Computed values

1. gaseous Ta(N(CH3)2)4(HCOO): ωB97X-D3(BJ) dipole moment μ 1.39 D
2. the reaction (CH3)2NNH2* → CH3N(CH2)NH2* + H* on Ru(0001) precovered with 9.8 O per nm², 1.02 nm² cell: optB88-vdW//rev-vdW-DF2 (remark: the same calculation in rev-vdW-DF2 missed its lab check on clean surfaces' barriers; any barrier to entering the layer is left out) apparent activation energy relative to the gas-phase reactant -0.91 eV
3. N vacancy with added H and F near the interface of Si3N4 on the polar faces of GaN, 1.4 Å deep in GaN, interface 1, Ga-face (0001) GaN/Si3N4: HSE06 (remark: one site in one model; a metastable level; this method missed its lab check) Et − Ev (+3/+2), GaN 2.34 eV, Et − Ev (+2/+1), GaN 1.76 eV
4. amorphous SiO2 surface with F at an areal density of 4.1 atoms/nm², Mo atom (in C8H24MoN4; bonded to 4 N, and to 2 O of the surface) of reacted Mo(NMe2)4 (inserted into a surface Si-O bond), θ = 0.69 nm⁻²: r²SCAN on r²SCAN+rVV10 geometries (remark: one small patch, and a learned potential made the glass; the surface is metastable, as it has a lower form; other products may be lower) Bader charge on Mo in the ground state 1.89 e, final-state Bader charge of Mo, including the core-hole charge 1.69 e, Bader electrons gained by the adsorbate upon core-hole creation (overestimates the charge transfer) 0.16
5. θ-Al2O3, oxygen divacancy (V(O)–V(O)), charge -1, spin 1/2, on the O site with 3 Al at a mean 1.83 Å and the O site with 3 Al at a mean 1.79 Å, about C1 symmetry, nucleus: O with 4 Al at 1.84 to 2.00 Å, 4.42 Å from the atom with the most spin: r²SCAN on HSE06 geometries electric quadrupole interaction constant eQV_zz/h of O-17 -0.52 MHz, integrated spin magnetization in the atom's Voronoi volume 0.028 electrons
6. clean CoO(100) surface, reaction Co(Me2amd)2* + 2 H* (on O) → Co vacancy holding 2 H + Co(Me2amd)2(g) (Me2amd = N,N'-dimethylacetamidinate) at a top Co atom (originally bonded to 5 O), surface area of 1.42 nm² per cell: r²SCAN+rVV10 (remark: not checked against measurements; a structure isn't fully relaxed; another spin state is close in energy; crowded by its periodic images; includes a rearrangement of the surface) desorption energy (E_des) of the etch product 3.67 eV
7. Y atom dissolved interstitially in amorphous Ta40W35Si25, initially placed in the largest voids and relaxed, averaged over sites: r2SCAN (remark: a learned potential made the glass) Bader charge of Y at rest 1.33 e, volume assigned to yttrium at rest by Bader partitioning of the charge density 13.9 Å3, magnetic moment of Y at rest (not at a saddle point) 0 μB, d_min(Y–X) at rest, X = any neighbouring atom 2.67 Å
8. elementary step RuCl4* → RuCl3* + Cl* on RuAl(100) (Al termination) with C2H5 pre-adsorbed at 4.7 per nm², in-plane cell area 1.07 nm²: optB88-vdW//rev-vdW-DF2 (remark: the same calculation in rev-vdW-DF2 missed its lab check on clean surfaces' barriers; the layer rearranges into a higher form than its reference, and a lower one may exist; the barrier may be too high, as the path starts above the reactants' lowest state) activation barrier relative to the adsorbed reactant 0.48 eV
9. an extra Rh atom in amorphous As2Se3, charge +3, mean over cells' lowest sites: r2SCAN (remark: this method missed its lab check; a learned potential made the glass; the guest binds to a flaw of the glass in some cells) nearest-neighbor distance of Rh 2.42 Å
10. tetragonal MoSi2 in I4/mmm, Mn solute, element-rich limits at μi = μi(pure element) or where a vacancy formation energy reaches zero, other compounds neglected: PBEsol on r²SCAN geometries (remark: the same calculation in r2SCAN missed its lab check; may not be converged with the cell's size; this route is in doubt) activation energy for Mo-vacancy-mediated diffusion at equilibrium under Mo-rich conditions, referenced to the most stable site 9.90 eV, Q (V_Mo mechanism, equilibrium, Si-rich, from the most stable site) 8.10 eV
11. B4 ZnO, Ag–vacancy complex (Ag(Zn)–V(O)), charge +2, spin 1/2, about Cs symmetry, nucleus: Zn with 4 O at 1.95 to 2.00 Å, 3.07 Å from the atom with the most spin, mean of 2 alike: DD-PBE0 on HSE06 geometries quadrupole coupling constant of ⁶⁷Zn -9.91 MHz, integrated spin magnetization in the atom's Voronoi volume 0.005 electrons
12. cubic BP, substitutional Gd impurity at the B site (Gd(B)): HSE06 q_max (stable charge states) 1 e, lowest charge state that is stable 0.00 e
13. plasma-free ALD of copper onto Cu(111) with sequential [Cu(iPr-amd)]2 and then B2H6 exposures, doses: 10 Pa for 2 s then 100 Pa for 10 s, with 5 s purges, iPr-amd: N,N'-diisopropylacetamidinate: a mean-field microkinetic model on rev-vdW-DF2 (worse than guessing on published processes) (remark: this model missed its lab check; the precursor already loosens a ligand as it lands; the model has no sink for the precursor's carbon, so any that stays limits growth; unlimited, CVD-like growth from an endless supply of gas, with solid B favoured) net number of Cu atoms deposited per unit area per cycle at 200 °C 250 atoms/nm², net number of Cu atoms deposited per unit area per cycle at 300 °C 4300 atoms/nm², net number of Cu atoms deposited per unit area per cycle at 400 °C 21000 atoms/nm²
14. amorphous In-Zn oxide (In:Zn = 1:5), O atom (bonded to 4 Zn; 2.53 Å from the defect) at interstitial H (charge -1; as H on metal; nearest metals Zn at 1.6 Å, Zn at 1.6 Å, Zn at 2.6 Å, Zn at 2.7 Å and Zn at 2.9 Å): HSE06 on r²SCAN geometries (remark: such values missed their lab check; a learned potential made the glass; the structure isn't a minimum in HSE06; usually not the lowest form at this charge; includes a lasting rearrangement of the glass) C_Q(¹⁷O) 2.65 MHz
15. monoclinic HfO2, C–Nb complex (C(O)–Nb(Hf)), charge 0, spin 1/2, on the O site with 4 Hf at a mean 2.20 Å, about C1 symmetry, nucleus: Hf with 6 O at 2.03 to 2.28 Å and 1 C at 2.26 Å, 2.26 Å from the atom with the most spin: PBEsol on HSE06 geometries (remark: this charge is never the stable one) integrated spin magnetization in the atom's Voronoi volume 0.023 electrons
16. amorphous multicomponent oxide with In, Ga and Zn cations in a mole ratio of 1:1:2, O atom (bonded to 1 In, 1 Ga and 1 Zn; 3.18 Å from the defect) at an O vacancy holding two H (charge +2; as one H on metal and a hydroxyl; the missing O was bonded to 1 Ga and 2 Zn; nearest metals Ga at 1.9 Å, Zn at 2.0 Å, Zn at 2.5 Å, Ga at 3.3 Å and Zn at 3.4 Å): LAK on r²SCAN geometries (remark: such values missed their lab check; a learned potential made the glass) C_Q(¹⁷O) 5.34 MHz
17. Ge(100)-(2×1), with one OH and one H on each dimer, and every OH on the same side of the row, band of the rock of CH3 bonded to N (the lower in wavenumber of 2 such; 3 modes per cell) at the reacting site after the step O-H* + Hf(NEtMe)4 → O-Hf(NEtMe)3* + HNEtMe, 1.3 nm² cell: rev-vdW-DF2 (remark: not checked against measurements; the product may have lower forms) out-of-plane IR intensity per cell 0.5 km/mol
18. HfZrO4 in Pc, Ta–Y complex (Ta(Hf)–Y(Hf)), polar orthorhombic phase, Hf and Zr in alternate (001) planes, charge 0, atom: O with 1 Ta at 1.89 Å, 1 Zr at 2.24 Å and 1 Y at 2.33 Å, 1.9 Å from the defect: HSE06 ΔSCF on r²SCAN geometries (remark: such values missed their lab check) O 1s core-level shift relative to the same site in the perfect crystal 0.36 eV, O 1s core-level shift with respect to the site-averaged pristine bulk value 0.12 eV
19. tetragonal SrTiO3 in I4/mcm, Ir on Ti's site, charge +1, spin 1, about C1 symmetry, nucleus: O with 1 Ti at 1.94 Å, 1 Ir at 1.98 Å and 2 Sr at 2.72 to 2.74 Å, 1.98 Å from the atom with the most spin: PBEsol on HSE06 geometries (remark: some of the distortion may be the host's own) isotropic part of the ¹⁷O hyperfine tensor -0.20 MHz, anisotropic ¹⁷O hyperfine coupling constant b (A∥ = a + 2b) -3.52 MHz, electric quadrupole interaction constant eQV_zz/h of O-17 -4.87 MHz, integrated spin magnetization in the atom's Voronoi volume 0.050 electrons
20. amorphous multicomponent oxide with In, Ga and Zn cations in a mole ratio of 2:1:3, In atom (bonded to 5 O; to 6 O without the defect; 3.57 Å from the defect) at an O vacancy holding one H (charge -1; as H on metal; the missing O was bonded to 2 In and 1 Ga; nearest metals In at 1.9 Å, Ga at 1.9 Å, In at 2.4 Å, Zn at 2.6 Å and Zn at 3.3 Å): LAK on r²SCAN geometries (remark: such values missed their lab check, which had only other elements; a learned potential made the glass; it may ionize in a larger cell; metals trap two of the electrons, and in HSE06 such forms are almost never as stable as charge +1) ¹¹⁵In quadrupolar coupling constant C_Q 163 MHz
21. an adlayer of atomic F on Al-terminated NiAl(100), 1.0 nm² cell: rev-vdW-DF2 (remark: the surface itself rearranges) WF at 14.1 per nm² 6.00 eV, mean Bader charge per adsorbate at 14.1 per nm² -0.90 e
22. the aqueous cleavage of the Si-N bond of Si(CH2SiH3)(OH)2-NHSiH3 (a cluster model of SiCN) by HF2⁻ with NH4⁺, 3 further explicit waters, etchant at 1 mol/L, its parts already together, associative path: r²SCAN-D4/SMD//B3LYP-D4 (remark: this method missed its lab check; the change with temperature is unreliable; ωB97M-V's Si-N barriers are far below those from measured etch rates) log10 of the reaction rate per bond in 1/s from the Eyring equation at 80 °C with the preassociated etchant complex at 1 M 3.5
23. a-InZnO (In:Zn = 5:1), O atom (neighbours Zn at 1.85 Å (which has 4 O), In at 2.04 Å (5 O), In at 2.04 Å (6 O)), pristine, quenched model 4, 1 eV broadening, energies calibrated against the measured ZnO peak: r²SCAN with half a core hole (remark: not checked against measurements; a learned potential made the glass) O K-edge XANES peak height (absolute cross section, peak 1 of 2) 0.90 Mb, O K-edge absorption cross section at the 2nd of 2 peaks 0.90 Mb
24. In2O3 in the amorphous state, O atom (of a hydroxyl; neighbours In at 2.23 Å (which has 5 O), In at 2.31 Å (5 O), In at 2.38 Å (5 O); H at 0.980 Å; 0.98 Å from the defect) at interstitial H (charge +1; as a hydroxyl; nearest metals In at 2.6 Å, In at 2.7 Å, In at 2.8 Å, In at 2.9 Å and In at 2.9 Å): HSE06 on r²SCAN geometries (remark: such values missed their lab check; a learned potential made the glass) C_Q(¹⁷O) -5.77 MHz, EFG asymmetry parameter η 0.55
25. orthorhombic TiSi2 in Cmcm, N diffusing interstitially, (010) in-plane diffusion, highest-lying saddle configuration, nitrogen neighboured by 3 Si and 1 Ti: r2SCAN minimum N-Si distance 1.71 Å, minimum N-Ti distance 2.01 Å, distance from N to the nearest ideal Si lattice site 1.40 Å, site-to-site distance d for the N jump 1.49 Å
26. clean silver (111) surface, ordered monolayer of the phosphonic acid C12H27O3P (R-PO(OH)2 → RPO3* + H2, R = dodecyl), molecular coverage 3.47 nm⁻², 1 per periodic cell: rev-vdW-DF2 number of gauche defects in the tails 0 per cell, average number of molecule–surface bonds 6 per molecule, average O(molecule)–Ag(surface) bond distance 2.36 Å
27. H/In0.5Ga0.5P(001)-2×2, band of the antisymmetric deformation of CH3 bonded to Zn (2 modes per cell) at the reacting site after the step Zn(CH3)2(g) + H* → ZnCH3* + CH4(g) (at a surface P atom; with one H on each dimer), in-plane cell area of 1.3 nm²: PBEsol (remark: the product may have lower forms) harmonic band position averaged over modes with intensities as weights 1371 1/cm
28. cubic Mo in Im-3m, W randomly substituted for Mo, 6.0 defects per 100 lattice sites: r²SCAN on PBEsol geometries electronic density of states at the Fermi energy, N(EF) 0.51 states/(eV atom)
29. bulk solid phase of LaF3 in P-3c1, etch reaction LaF3(s) + 2 Hacnac(g) → LaF(acnac)2(g) + 2 HF(g) (acnac = 4-iminopent-2-en-2-olate): HSE06-D3(BJ)//r²SCAN+rVV10 (remark: only r2SCAN+rVV10 has a lab check's verdict) energy of the overall reaction per atom removed 4.44 eV
30. c-BN, Be–H complex (Be(B)–H(i)), charge state 0: r2SCAN (remark: such values missed their lab check) initial-state N 1s core-level binding-energy shift relative to the perfect crystal (single atom 1.5 Å from the defect center, lower value of the 2 inequivalent sites at that distance) -0.44 eV, initial-state ΔEB(N 1s) w.r.t. perfect crystal (one atom at r = 1.5 Å from defect center, higher-valued of 2 site types at this r) 0.74 eV, average change in nitrogen 1s binding energy from its perfect-crystal value for 2 atoms 1.9 Å from the defect center (initial-state approximation) -0.86 eV, average change in nitrogen 1s binding energy from its perfect-crystal value for 2 atoms 2.7 Å from the defect center (initial-state approximation) 0.11 eV
31. amorphous multicomponent oxide with In, Ga and Zn cations in a mole ratio of 1:1:4, Ga atom (bonded to 4 O; 3.27 Å from the defect) at interstitial H (charge +1; as a hydroxyl; nearest metals Zn at 2.3 Å, Ga at 2.4 Å, Zn at 2.5 Å, Ga at 2.6 Å and Zn at 3.1 Å): HSE06 on r²SCAN geometries (remark: such values missed their lab check; a learned potential made the glass; includes a lasting rearrangement of the glass) ⁷¹Ga QCC (C_Q) -30.4 MHz
32. HfCl4/(CH3)2NNH2 thermal ALD of HfN (HfCl4 dosed first) on Hf/N-terminated HfN(100), doses: 10 Pa for 2 s then 100 Pa for 10 s, with 5 s purges: a mean-field microkinetic model on r²SCAN+rVV10//rev-vdW-DF2 (worse than guessing on published processes) (remark: this model missed its lab check; the model lacks some of a nitride's states, so a lack of growth may be false; no growth of HfN; that may be false, as this functional puts deposition too far uphill) net number of Hf atoms deposited per unit area per cycle at 100 °C 0.00 atoms/nm², net number of N atoms deposited per unit area per cycle at 100 °C 0.00 atoms/nm², net number of Hf atoms deposited per unit area per cycle at 200 °C 0.00 atoms/nm², net number of N atoms deposited per unit area per cycle at 200 °C 0.00 atoms/nm², net number of Hf atoms deposited per unit area per cycle at 300 °C 0.00 atoms/nm², net number of N atoms deposited per unit area per cycle at 300 °C 0.00 atoms/nm²